Simulation summary

r²SCAN on HSE06 geometries gives a ruthenium atom occupying an aluminum lattice site (RuAl) in AlN (charge +2, spin 1/2, about Cs symmetry, nucleus: Al with 4 N at 1.87 to 1.96 Å, 3.2 Å from the atom with the most spin) (remark: the isotropic part lacks core polarization) a ²⁷Al isotropic hyperfine coupling constant of 6.89 MHz and a ²⁷Al anisotropic hyperfine constant b (A∥ = a + 2b) of 2.52 MHz.